Formula & Symmetry & System & Theory & Remark & Result \\
\hline
MgZnO2 & Pmc21, No. 26 & - & r2SCAN with HSE06 band edges & - & p-type Fermi-level pinning energy relative to the valence band maximum 0.26 eV; n-type Fermi-level limit below the conduction band edge -1.14 eV \\
Ba2Zn4GaSi3 & P-4m2, No. 115 & neutral Zn-site vacancy (V_Zn), 2g site at (0, 0.5, 0.63), under Zn-rich conditions & DFT (r2SCAN) & ends as Ga on Zn's site beside a vacancy of Ga & defect formation enthalpy ΔHf 0.38 eV \\
RbDyO2 & R-3m, No. 166 & N on the O site (N_O) & hybrid DFT (HSE06) & 4f levels left out & charge-state transition level (3+/2+) referenced to the VBM 0.11 eV; charge-state transition level (3+/2+) under the CBM 4.97 eV; charge-state transition level (2+/1+) referenced to the VBM 0.98 eV; charge-state transition level (2+/1+) under the CBM 4.09 eV; charge-state transition level (1+/0) referenced to the VBM 1.39 eV; charge-state transition level (1+/0) under the CBM 3.69 eV \\
cubic Mg3N2 & - & migration of the Mg interstitial, ion charge: 2, path: the easiest & HSE06 on a learned potential's paths & - & migration energy 1.49 eV \\
Ca2Al2Sn2O9 & Pbcn, No. 60 & Al on the Sn site (Al_Sn) & hybrid DFT (HSE06) & further charges may be stable & charge-state transition level (2+/1+) referenced to the VBM 0.39 eV; charge-state transition level (2+/1+) under the CBM 4.45 eV; charge-state transition level (1+/1-) referenced to the VBM 1.25 eV; charge-state transition level (1+/1-) under the CBM 3.58 eV \\
Mn3Co20B6 & Fm-3m, No. 225 & (100) surface plane, half a layer of Mn termination above B & DFT (r2SCAN) & - & surface formation energy 2.63 J/m2 \\
Be4TeO7 & F-43m, No. 216 & (110) surface plane, half a layer of Be2O4 termination above Be2TeO3 & DFT (r2SCAN) & - & calculated surface band gap 1.75 eV \\
Mg3HgTe4 & P-43m, No. 215 & F on the Te site (F_Te) & hybrid DFT (HSE06) & - & charge-state transition level (1+/1-) referenced to the VBM 1.49 eV; charge-state transition level (1+/1-) under the CBM 0.49 eV \\
MgCd3Te4 & P-43m, No. 215 & Li on the Mg site (Li_Mg) & hybrid DFT (HSE06) & further charges may be stable & charge-state transition level (1+/1-) referenced to the VBM 0.12 eV; charge-state transition level (1+/1-) under the CBM 1.87 eV \\
SrIrO4 & C2/c, No. 15 & (111) surface plane, O termination above O and O, from the bulk band edges & DFT (r2SCAN) & - & IP 5.88 eV \\
La6SiSe3S2 & C2/m & (001) surface, ending in half a plane of Se over La, S, La, Se and La & r2SCAN+rVV10 & - & surface formation energy 1.28 J/m2 \\
4H-SiC & - & vanadium on the Si site, Wyckoff site 2a, x = 0, y = 0, z = 0 & r2SCAN with HSE06 band edges & - & E_ZPL (electron capture, initial charge +1) 1.66 eV; relaxation energy for electron capture in charge state +1 0.35 eV; ⟨ħω⟩ (e⁻ capture, initial q = +1) 93 meV; lower bound on the HR factor for electron capture at charge +1 3.8; classical electron capture barrier for charge state +1 1.22 eV; peak emission energy Eem for electron capture at charge +1 (if radiative) 1.31 eV \\
m-HfO2 & - & Mg on the Hf site adjacent to Ba on the Hf site (Mg_Hf–Ba_Hf) & DFT (r2SCAN) & the host may rearrange around Ba_Hf–Mg_Hf(-2) & charge-state transition level (2-/4-) referenced to the VBM 1.83 eV \\
AgBiF4 & I41/amd, No. 141 & (112) surface plane, F termination above F and AgBi, from the bulk band edges & DFT (r2SCAN) & - & electron affinity 3.14 eV \\
monoclinic ZrO2 & P21/c & Y on Zr's site next to Y on Zr's site & hybrid DFT (HSE06) & the host may rearrange around Y_Zr–Y_Zr(+2); shallow levels aren't counted & maximum stable defect charge q 2 e \\
Mg4Pt3Au & P4/mmm, No. 123 & (100) surface plane, Mg (out of 4 Mg) termination above PtAu (out of Pt3Au) and 4 Mg and, on the other side, 2 Pt (out of Pt3Au) termination above 3 Mg (out of 4 Mg) and Pt3Au & DFT (r2SCAN) & - & mean specific surface energy 1.65 J/m2; isotropic part of the mean tensile surface stress 1.4 N/m \\